Within r²SCAN+rVV10, one H2 molecule in amorphous SiO2 (at one cell's bottleneck, in a ring of 6 Si and 6 O atoms, centred 2.3 Å from the nearest atom of the undisturbed glass, closest contact H to O 2.42 Å, at the transition state) (remark: a learned potential made the glass) is found to have an ω_harm of the guest (highest mode, fixed host) of 4460 cm⁻¹, a harmonic wavenumber ν̃ of the 2nd highest guest mode in a rigid glass matrix of 650 cm⁻¹, a 3rd highest harmonic frequency of the guest (host atoms fixed) of 570 cm⁻¹, a 4th highest harmonic frequency of the guest (host atoms fixed) of 430 cm⁻¹ and a 5th highest harmonic frequency of the guest (host atoms fixed) of 270 cm⁻¹.